Calculated properties

monoclinic ZrW₂O₈ (zirconium tungstate) (C2/m), at 300 K; r2SCAN+rVV10; κL 3.3 W/m-K; lattice thermal conductivity without isotope scattering 3.3 W/m-K; phonon thermal conductivity for a grain size of 100 nm 2.6 W/m-K; lattice thermal diffusivity (D_lat) 1.5 mm²/s; isochoric heat capacity per unit volume 2.15 MJ/(m³ K); heat-capacity-weighted anharmonic phonon linewidth as a percentage of frequency 3.9 [experimental value: ZrW2O8 (P213): thermal conductivity = 0.8 W/(m K) (298 K)]